fcc Au; TPSS; DOS within ~0.2 eV of EF: 0.283 states/eV per atom; average vF: 13.53 10⁵ m/s; Voigt–Reuss–Hill shear modulus: 27.31 GPa; modulus of elasticity (Hill average): 77.67 GPa; elastic constant C11: 185.2 GPa; elastic constant C12: 155.7 GPa [lab value: shear modulus = 27 GPa (approximate value), Young's modulus = 78 GPa (fcc), C11 = 192.44 GPa (single crystal, 296.5 K), C12 = 157 GPa (single crystal, 298 K, adiabatic)]
ZnAuGaO4 (R3m); PBE+D3; DOS within ~0.2 eV of EF: 0.260 states/eV per atom